Simulation summary

* RbCuTe (space group P213): DFT-PBEsol magnetic moment per atom 0.00 μB per atom
* rubidium tin trichloride (space group Pnma): DFT-PBEsol magnetic moment per atom 0.00 μB per atom
* Ba2Ag2ThTe5 (space group C2/m): r²SCAN+rVV10 magnetic moment per atom 0.00 μB per atom
* Ba16Al7TiSnSb7S40 (space group Cm): HSEsol magnetic moment per atom 0.00 μB per atom